With GFN1-xTB (tight binding), we obtain for B5 N1 P4 (space group R3m) (remark: without LO-TO splitting) a highest zone-center phonon of 929 cm-1. Calculations on ordered CoTiSi0.5Ge0.5 (space group P-6m2) with DFT-LDA yield a density of states within about 0.2 eV of the Fermi level of 1.290 states/eV per atom, a spin polarisation near the Fermi level of -45.68 % and a largest spin moment on one atom of 0.907 μB. With DFT (PBEsol), we obtain for Co3 Ge1 Ni1 Si3 (space group R3) ((0001) in-plane biaxial strain of +2%) a volume of 11 Å³/atom. Calculations on F3 I1 (space group Cmc21) with HSE06@PBE yield a theoretical band gap of 3.2 eV. Calculations on Ni2 Pd1 Pt1 (space group P4mm) (in the CoPtNi2 lattice) with DFT (PBE) yield a magnetic moment of 0.4 μB/atom. Calculations on Li3 Se2 Ta1 Te2 (space group Cmm2) with DFT (PBEsol) yield a volume of 32 Å³/atom. With PET-OMat-S (machine-learned potential), we obtain for Cu1 O6 Pb2 W1 (space group I4/m) (under uniaxial strain of +3% in the [001] direction) a volume of 13 Å³/atom. Calculations on ordered KTa0.5Nb0.5O3 (space group Fm-3m) with PBE0@PBE yield a theoretical smallest direct gap of 4.338 eV.